Computed values

Zn(0001)/TiO2(110) (rutile structure) was studied in r²SCAN+rVV10, where its interfacial distance equals 2.29 angstrom.
Within r²SCAN+rVV10, Ni(111) on HfGeO4(001) (scheelite structure) is found to have an interfacial distance of 1.92 angstrom.
Au(111)/SnO(001) (litharge structure) was studied in r²SCAN+rVV10, where its interfacial distance equals 2.37 angstrom.
Within r²SCAN+rVV10, Nb(110)/Ta-terminated TaN(0001) (tungsten carbide structure) is found to have an interfacial distance of 2.47 angstrom.
Within r²SCAN+rVV10, W(110) on BaWO4(101) (scheelite structure) is found to have an interfacial distance of 2.22 angstrom.
Ga(010)/YVO4(110) (zircon structure) was studied in r²SCAN+rVV10, where its interfacial distance equals 1.54 angstrom.
TiN(001)/MgTiO3(0001) (ilmenite structure) was studied in r²SCAN+rVV10, where its interfacial distance equals 2.18 angstrom.
Ag(111)/ZrO2(110) (polar orthorhombic hafnia structure) was studied in r²SCAN+rVV10, where its interfacial distance equals 2.33 angstrom.
Rh(001)/Al2O3(100) (β-gallia structure) was studied in r²SCAN+rVV10, where its interfacial distance equals 2.30 angstrom.
Within r²SCAN+rVV10, NiAl(110)/BeO(10−10) (wurtzite structure) is found to have an interfacial distance of 2.15 angstrom.
Within r²SCAN+rVV10, Nb(110) on MgF2(110) (rutile structure) is found to have an interfacial distance of 2.13 angstrom.
Within r²SCAN+rVV10, Pd(001) on Zr-ended CaZrO3(010) (orthorhombic perovskite structure) is found to have an interfacial distance of 2.10 angstrom.
Within r²SCAN+rVV10, Os(0001) on ZnF2(110) (rutile structure) is found to have an interfacial distance of 2.06 angstrom.
Au(001) on Al2SiO5(001) (andalusite structure) was studied in r²SCAN+rVV10, where its interfacial distance equals 2.05 angstrom.
W(110)/VC(110) (rock salt structure) was studied in r²SCAN+rVV10, where its interfacial distance equals 1.52 angstrom.
Ta(110)/Si3N4(10−10) (β-silicon nitride structure) was studied in r²SCAN+rVV10, where its interfacial distance equals 1.82 angstrom.